Ca4Al3CrSiBO14 [P1] was studied in r2SCAN+U, with HSE06's ε∞, where its largest squared coupling factor of the longitudinal thickness mode equals 3.3 %, its maximum longitudinal piezoelectric voltage coefficient equals 84.4 mV m/N, its maximum piezoelectric energy-harvesting FOM (e31,f)²/(ε_0ε_r) equals 5.3 GPa and its maximum thickness-shear mode (TSM) coupling k² equals 8.0 %.

Within r2SCAN+rVV10, NaLiSn2Br3Cl3 [R3] is found to have a largest squared coupling factor of the longitudinal thickness mode of 33.9 %, a piezoelectric charge coefficient d33 along the direction of its maximum of 93.4 pC/N, a piezoelectric coefficient e33 along the direction of its maximum of 1.06 C m⁻², a largest transverse piezoelectric stress coefficient e31,f of a film clamped in plane of 0.80 C m⁻², a maximum longitudinal piezoelectric voltage coefficient of 460.5 mV m/N and a maximum piezoelectric energy-harvesting FOM (e31,f)²/(ε_0ε_r) of 4.0 GPa.

Within r2SCAN, BaZn3O4 [Cmc2_1] is found to have a largest squared coupling factor of the longitudinal thickness mode of 32.2 %, a piezoelectric charge coefficient d33 along the direction of its maximum of 44.3 pC/N, a piezoelectric coefficient e33 along the direction of its maximum of 2.37 C m⁻², a largest transverse piezoelectric stress coefficient e31,f of a film clamped in plane of 2.86 C m⁻², a maximum longitudinal piezoelectric voltage coefficient of 193.9 mV m/N and a maximum piezoelectric energy-harvesting FOM (e31,f)²/(ε_0ε_r) of 48.2 GPa.

Within r2SCAN, RbNa2PO4 [Pna2_1] is found to have a largest squared coupling factor of the longitudinal thickness mode of 2.2 %, a piezoelectric charge coefficient d33 along the direction of its maximum of 9.8 pC/N, a piezoelectric coefficient e33 along the direction of its maximum of 0.32 C m⁻², a largest transverse piezoelectric stress coefficient e31,f of a film clamped in plane of 0.50 C m⁻², a maximum longitudinal piezoelectric voltage coefficient of 158.5 mV m/N and a maximum piezoelectric energy-harvesting FOM (e31,f)²/(ε_0ε_r) of 4.4 GPa.